Simulation summary

* Pb (111) on a HfC (110) (rock salt structure) substrate: r²SCAN+rVV10 interface distance d_int 2.22 Å
* Pt (100) (Fm-3m)/Pd (100) (Fm-3m) stack, fit 4: r²SCAN+rVV10 work of separation W_sep 3.85 J/m^2, shortest nearest-neighbour distance across the interface 2.53 Å, work function difference (Pt minus Pd) 0.652 eV
* Co2AlSi2 (0001) (P-3m1)/ZnGeO3 (0001) (R-3) stack: r²SCAN+rVV10 shortest nearest-neighbour distance across the interface 1.80 Å, potential step due to the interface dipole 0.949 eV
* IrRu on amorphous ZrO2: r2SCAN (remark: a learned potential made the glass; this method failed a lab check: effective work function on HfO₂) gate electrode EWF 4.68 eV
* Nb (111) (Im-3m)/BaCu2S2 (001) (Pnma) stack: r²SCAN+rVV10 shortest nearest-neighbour distance across the interface 2.46 Å, potential step due to the interface dipole -1.36 eV
* Al (110) (Fm-3m)/Ca3GeO (121) (Imma) stack: r²SCAN+rVV10 shortest nearest-neighbour distance across the interface 2.71 Å, potential step due to the interface dipole 1.84 eV
* NdGa2 (0001) (P6/mmm)/Lu2Si2O7 (010) (C2/m) stack: r²SCAN+rVV10 (remark: this method failed a lab check: work of separation) work of separation W_sep 1.28 J/m^2
* BaSnO3 (110) (Pm-3m)/ZnSe (110) (F-43m) stack: r²SCAN+rVV10 work of separation W_sep 1.19 J/m^2, shortest nearest-neighbour distance across the interface 1.99 Å, potential step due to the interface dipole -1.13 eV
* Pm-3m TmTl(100) on P63/mmc PtSn(10-10), fit 3: r²SCAN+rVV10 work of separation W_sep 2.98 J/m^2, shortest nearest-neighbour distance across the interface 2.74 Å, work function difference (TmTl minus PtSn) -1.22 eV
* Mg2Ge (110) (Fm-3m)/ZnTe (110) (F-43m) stack: r²SCAN+rVV10 work of separation W_sep 1.28 J/m^2, shortest nearest-neighbour distance across the interface 2.45 Å, potential step due to the interface dipole -0.362 eV
* NaI (110) (Fm-3m)/CuGaS2 (110) (I-42d) interface: r²SCAN+rVV10 with HSE06 band edges hole barrier from NaI into CuGaS2 -1.35 eV, electron barrier from CuGaS2 into NaI 0.931 eV
* Sr3P4 (010) (Fdd2)/Sr4P2O (101) (I4/mmm) interface: r²SCAN+rVV10 with HSE06 band edges hole barrier from Sr3P4 into Sr4P2O -0.157 eV, electron barrier from Sr4P2O into Sr3P4 -0.562 eV
* junction between InGaSb (In content 25%) and In0.0625Al0.4375Ga0.5Sb, pseudomorphic on In0.125Al0.875Sb(001): HSE06 + spin-orbit coupling electron barrier from In0.25Ga0.75Sb into In0.0625Al0.4375Ga0.5Sb 0.494 eV, hole barrier from In0.25Ga0.75Sb into In0.0625Al0.4375Ga0.5Sb 0.188 eV, calculated band gap of In0.25Ga0.75Sb 0.323 eV, calculated band gap of In0.0625Al0.4375Ga0.5Sb 1.00 eV
* SrCO3 (100) (Pnma)/Ga2O3 (0001) (R-3c) stack: r²SCAN+rVV10 work of separation W_sep 1.03 J/m^2, shortest nearest-neighbour distance across the interface 2.06 Å, potential step due to the interface dipole -0.128 eV
* WB (001) (I4_1/amd)/Ag3PS4 (010) (Pmn2_1) stack: r²SCAN+rVV10 (remark: this method failed a lab check: work of separation) work of separation W_sep 1.35 J/m^2
* In0.1875Ga0.8125As/GaAs on GaAs(001): HSE06 + spin-orbit coupling electron barrier from In0.1875Ga0.8125As into GaAs 0.193 eV, hole barrier from In0.1875Ga0.8125As into GaAs 0.0769 eV, calculated band gap of In0.1875Ga0.8125As 1.03 eV, calculated band gap of GaAs 1.30 eV
* Ca2 I1 N1 (#194): r²SCAN+rVV10 magnetic moment per atom 0.0 μB/atom
* KPrS2 (10-11) (R-3m)/CuInS2 (110) (I-42d) stack: r²SCAN+rVV10 work of separation W_sep 0.549 J/m^2, shortest nearest-neighbour distance across the interface 2.34 Å, potential step due to the interface dipole -1.40 eV
* C in the Cu matrix (T = 700 K): r2SCAN free energy change per solute atom on segregation from the bulk to grain boundaries -0.730 eV, segregation energy at the most favorable site -0.960 eV, excess volume per solute atom 9.58 Å^3
* Li (100) (Im-3m)/ZrO2 (001) (P4_2/nmc), fit 4: r²SCAN+rVV10 with HSE06 band edges (remark: this method failed a lab check: a barrier's change between two metals on one substrate) n-type Schottky barrier 0.601 eV, p-type Schottky barrier 5.09 eV
* Na2S (110) (Fm-3m)/Y2Si2O7 (010) (C2/m) interface: r²SCAN+rVV10 with HSE06 band edges hole barrier from Na2S into Y2Si2O7 1.15 eV, electron barrier from Y2Si2O7 into Na2S -1.88 eV
* Ge (110) (Fd-3m)/SrTiO3 (100) (Pm-3m) interface, fit 3: r²SCAN+rVV10 with HSE06 band edges hole barrier from Ge into SrTiO3 2.83 eV, electron barrier from SrTiO3 into Ge 0.167 eV
* NaInS2 (10-14) (R-3m)/Ge (110) (Fd-3m) interface: r²SCAN+rVV10 with HSE06 band edges hole barrier from NaInS2 into Ge -2.44 eV, electron barrier from Ge into NaInS2 -0.307 eV
* Ga1 Ge1 O3 (#162): an estimate of the branch point (r²SCAN) E_BP − E_VBM 2.34 eV
* F-43m AgI(110) on F-43m InP(110): r²SCAN+rVV10 with HSE06 band edges hole barrier from AgI into InP -0.293 eV, electron barrier from InP into AgI 0.601 eV
* RhTe (10-10) (P6_3/mmc)/TiPtGe (110) (F-43m): r²SCAN+rVV10 with HSE06 band edges (remark: this method failed a lab check: a barrier's change between two metals on one substrate) n-type Schottky barrier 1.26 eV, p-type Schottky barrier 0.244 eV
* hafnium titanium nitride (HfTiN2) (#166): r2SCAN bulk elastic modulus 274 GPa
* junction between ZnCdSe (Zn content 18.75%) and Hg0.25Zn0.1875Cd0.5625Se, pseudomorphic on InP(001): HSE06 + spin-orbit coupling electron barrier from Zn0.1875Cd0.8125Se into Hg0.25Zn0.1875Cd0.5625Se -0.304 eV, hole barrier from Zn0.1875Cd0.8125Se into Hg0.25Zn0.1875Cd0.5625Se -0.164 eV, calculated band gap of Zn0.1875Cd0.8125Se 1.46 eV, calculated band gap of Hg0.25Zn0.1875Cd0.5625Se 0.990 eV
* Ga2 Ge1 Te1 (#122): r2SCAN −ΔE for reaction with Mg(s) 1.15 eV per Mg atom, first-stage gravimetric Mg uptake capacity 7.2 %
* arsenene on InSe: HSE06 with r²SCAN's spin-orbit shift calculated band gap of InSe 2.39 eV, calculated band gap of arsenene 2.12 eV
* YPt3 (100) (Pm-3m)/Sr2Nb5O9 (001) (P4/mmm) stack: r²SCAN+rVV10 work of separation W_sep 2.55 J/m^2, shortest nearest-neighbour distance across the interface 2.57 Å, work function difference (YPt3 minus Sr2Nb5O9) 1.02 eV
* BaSe (100) (Fm-3m)/SrCN2 (01-12) (R-3m) interface: r²SCAN+rVV10 with HSE06 band edges hole barrier from BaSe into SrCN2 0.579 eV, electron barrier from SrCN2 into BaSe -1.16 eV